Calculated properties

| Crystal | Symmetry | Theory | Magnetic moment per atom [μB/atom] |
|---|---|---|---|
| CaGe$_{4}$Sb$_{3}$Te$_{2}$ | R$\bar{3}$m, No. 166 | r2SCAN | 0.00 |
| Rb4Cd5O7 | C2/c | r2SCAN | 0.00 |
| intermetallic Li$_{2}$Sn$_{5}$ | P4/mbm, No. 127 | r2SCAN | 0.00 |
| Ba$_{8}$Bi$_{2}$P$_{3}$I | C2, No. 5 | r2SCANh | 0.00 |
| CsCd$_{2}$As$_{2}$H | I4mm, No. 107 | r2SCAN | 0.00 |
| PbBr2 | Fm-3m | r2SCAN | 0.00 |
| Na$_{3}$(BF$_{4}$)F$_{2}$ | P2$_{1}$/m, No. 11 | r2SCAN+rVV10 | 0.00 |
| LiGd$_{2}$S$_{3}$ (lithium gadolinium sulfide) | C2/c, No. 15 | r2SCAN | 0.00 |